DFT results

Calculations on TiPd4Zn3(0 0 1) surface (P21/m) with PET-MAD, on structures that it relaxed and DFT didn't (remark: on (001), C next to Pd, O to Pd and Zn) yield a MLIP energy of adjacent coadsorbed CO2 fragments (MLIP-relaxed structures) of 0.43 eV.